First-principles data

| crystal | space group | case | theory | conduction band minimum below the vacuum level [eV] |
|---|---|---|---|---|
| FePtSb2Ti2 | I-42d | (110)-oriented surface, 4.3-Å-thick slab | DFT-PBEsol | 4.17 |